1. RbPdScCl6 (P312, #149): r2SCAN+rVV10 shifted to the HSE06 gap refractive index n (λ → ∞) 1.78, ε∞ 3.16, optical constant n at 589 nm 1.83, birefringence Δn at long wavelengths 0.043, optical birefringence at 589 nm 0.056, reciprocal dispersive power 19
2. BaCdGeSe4 (Ama2, #40): r2SCAN+rVV10 shifted to the HSE06 gap refractive index n (λ → ∞) 2.40, ε∞ 5.78, optical constant n at 589 nm 2.56, birefringence Δn at long wavelengths 0.155, optical birefringence at 589 nm 0.191, absorption threshold for vertical transitions at α = 1 μm⁻¹ 3.10 eV
3. FrKHfO3 (Cmcm, #63): r2SCAN shifted to the HSE06 gap refractive index n (λ → ∞) 1.80, ε∞ 3.25, optical constant n at 589 nm 1.83, birefringence Δn at long wavelengths 0.062, optical birefringence at 589 nm 0.066, reciprocal dispersive power 44
4. TlCdScF6 (Imma): r2SCAN shifted to the HSE06 gap refractive index n (λ → ∞) 1.55, ε∞ 2.40, optical constant n at 589 nm 1.57, birefringence Δn at long wavelengths 0.019, optical birefringence at 589 nm 0.020, reciprocal dispersive power 46
5. Rb3HgZn2F9 (P-3m1, #164): r2SCAN shifted to the HSE06 gap refractive index n (λ → ∞) 1.55, ε∞ 2.42, optical constant n at 589 nm 1.57, birefringence Δn at long wavelengths 0.003, optical birefringence at 589 nm 0.003, reciprocal dispersive power 56
6. C6H6N2O2 (P21/c): r2SCAN+rVV10 shifted to the HSE06 gap refractive index n (λ → ∞) 2.02, ε∞ 4.08, optical constant n at 589 nm 2.34, birefringence Δn at long wavelengths 0.524, optical birefringence at 589 nm 1.018, absorption threshold for vertical transitions at α = 1 μm⁻¹ 2.19 eV
7. Cs3TlBr4 (P2/c, #13): r2SCAN+rVV10 shifted to the HSE06 gap refractive index n (λ → ∞) 1.74, ε∞ 3.03, optical constant n at 589 nm 1.78, birefringence Δn at long wavelengths 0.006, optical birefringence at 589 nm 0.007, reciprocal dispersive power 26
8. K5AuP2 (P63/mmc, #194): r2SCAN+rVV10 shifted to the HSE06 gap refractive index n (λ → ∞) 2.41, ε∞ 5.79, optical constant n at 589 nm 3.13, birefringence Δn at long wavelengths 0.653, optical birefringence at 589 nm 1.604, absorption threshold for vertical transitions at α = 1 μm⁻¹ 1.70 eV
9. NaAcNbN3 (C2/c, #15): r2SCAN shifted to the HSE06 gap refractive index n (λ → ∞) 2.67, ε∞ 7.15, optical constant n at 589 nm 2.99, birefringence Δn at long wavelengths 0.298, optical birefringence at 589 nm 0.480, absorption threshold for vertical transitions at α = 1 μm⁻¹ 2.29 eV
10. KAg2InCl6 (R3): r2SCAN+rVV10 shifted to the HSE06 gap refractive index n (λ → ∞) 1.83, ε∞ 3.33, optical constant n at 589 nm 1.86, birefringence Δn at long wavelengths 0.004, optical birefringence at 589 nm 0.004, reciprocal dispersive power 29
11. Bi4V2O11 (P1, #1): r2SCAN+rVV10 shifted to the HSE06 gap refractive index n (λ → ∞) 2.14, ε∞ 4.56, optical constant n at 589 nm 2.21, birefringence Δn at long wavelengths 0.083, optical birefringence at 589 nm 0.094, reciprocal dispersive power 20 [expt.: Bi2VO5.5 (alloy): refractive index 2.42 (visible range, exact wavelength not stated; sol-gel film annealed at 650 C, spectroscopic ellipsometry)]
12. AgSnO(PO4) (C2/c, #15): r2SCAN shifted to the HSE06 gap refractive index n (λ → ∞) 1.80, ε∞ 3.25, optical constant n at 589 nm 1.83, birefringence Δn at long wavelengths 0.045, optical birefringence at 589 nm 0.048, reciprocal dispersive power 46